At the PBE+D3(BJ) level, tetragonal OSn (uniaxial strain ε = +0.8% along [001]) shows a mean density of states in a window of roughly ±0.2 eV centred on EF of 0.033 states/eV per atom, a total energy per atom referenced to zero strain of 0.005 meV atom⁻¹ and a longitudinal stress in uniaxial tension (+) or compression (−) of 0.302 GPa.